Simulation summary

Calculations on Gd3PSe3 (space group No. 221) with DFT (r2SCAN) yield a bulk modulus of 72 GPa.
With DFT (r2SCAN), we obtain for intermetallic Ni9In7Ga2 (space group No. 191) a bulk modulus of 122 GPa.
With DFT (r2SCAN), we obtain for the calcium lutetium oxide CaLu2O4 (space group No. 227) a bulk modulus of 130 GPa.
With r2SCAN+rVV10, we obtain for the lithium aluminum boride Li2AlB2 (space group No. 166) a bulk modulus of 60 GPa.
With r2SCAN+U, we obtain for lead ferrotantalate (space group No. 146) a bulk modulus of 117 GPa.
With DFT (r2SCAN), we obtain for the calcium niobium oxide Ca7Nb8O24 (space group No. 6) a bulk modulus of 173 GPa.
Calculations on YSb3Se6 (space group No. 6) with DFT (r2SCAN) yield a bulk modulus of 19 GPa.
With r2SCAN+rVV10, we obtain for the rubidium silver iodide RbAg2I3 (space group No. 31) a bulk modulus of 17 GPa.